First-principles data

When the ligand transfer F* + SiBr4 → Br* + SiFBr3, which hands Br to a top La atom (originally bonded to 9 F) on (0001) surface of LaF3 (periodic surface cell, 1.33 nm² in area) is calculated with r2SCAN+rVV10, the ΔZPE of activation from the adsorbed state is 0.01 eV, the ZPE correction to ETS (referenced to separated reactants) is 0.03 eV, the ZPE correction to the adsorption energy before reaction is 0.01 eV and the zero-point contribution to the reaction energy with reactants and products both at infinite separation is 0.02 eV. We ran r2SCAN+rVV10 on the reaction SiH3* + H* → SiH2* + H2(g) (elimination from an adsorbed fragment; the group's H leaves with the other site's H) at two bonded surface atoms (Ga-H and N-SiH3) on otherwise uncovered (10-10) surface of GaN (slab model with a 1.32 nm² lateral cell) and found that its E_ZPE(TS) − E_ZPE(initial state) is -0.09 eV and its change in the reaction energy on including ZPE, with the products fully separated is -0.19 eV.